Computed values

## tetragonal Be1 C1 N2 (#119), +4.5% biaxial strain in the (001) plane
DFT (PBEsol) results
energy difference ΔE with respect to the unstrained lattice: 18.82 meV/atom
average in-plane stress (tensile positive): 7.012 GPa

## tetragonal Cd2 Co1 Ni1 (#123)
PET-OMat-S (machine-learned potential) results
B_0: 105 GPa

## rhombohedral Br3 Cl1 I2 Rb2 (#160)
PET-MAD-S 1.6 (machine-learned potential) results
Hill-averaged shear modulus G_H: 4.05 GPa
isotropic Young's modulus in the Voigt–Reuss–Hill (VRH) scheme: 10.83 GPa
largest normal-mode wavenumber at the simulation cell's Brillouin-zone center: 225.7 1/cm
excess enthalpy over a mechanical mixture of R-3m RbIBr2 and R-3m RbICl2: 2.539 meV/atom
ν (Hill average): 0.339
speed of sound (longitudinal, polycrystalline): 2.059 km/s

## tetragonal Hf1 Ir2 La1 (#123)
DFT (r2SCAN) results
E_f: -0.8 eV atom⁻¹

## hexagonal Ac1 Cs1 Se2 (#194), +1.6% biaxial strain in the (11-20) plane, other dimensions held
MACE-MPA-0 (machine-learned potential) results
energy difference ΔE with respect to the unstrained lattice: 3.721 meV/atom
average in-plane stress (tensile positive): 0.917 GPa

## rhombohedral Fe1 Hf2 Mn3 (#166), -1% uniaxial strain along [0001]
optB86b-vdW results
net magnetic moment μ: 0.6 μB/atom

## trigonal Au1 Y3 Zn2 (#164)
DFT-LDA results
E_f: -0.5 eV atom⁻¹

## rhombohedral S3 Se2 Sn3 Te1 (#146)
SCAN+rVV10 results
E_f: -0.3 eV atom⁻¹

## YAgSi (P-62m)
PET-OMat-S (machine-learned potential) results
E_f: -0.6 eV atom⁻¹

## hexagonal Nb3 Ta4 (#191), -3.6% biaxial strain in the (0001) plane
SCAN results
electronic DOS in a window of about ±0.2 eV centered on the Fermi energy: 0.779 states/eV per atom

## orthorhombic As2 Bi1 O8 Sc1 (#30)
GAM results
remark: doubtful: it includes the strain energy of another functional's geometry
excess enthalpy over a mechanical mixture of Pbcn BiAsO4 and Pbcn ScAsO4: 26.34 meV/atom

## orthorhombic Ag1 Au1 La2 (#38)
DFT (r2SCAN) results
E_f: -0.6 eV atom⁻¹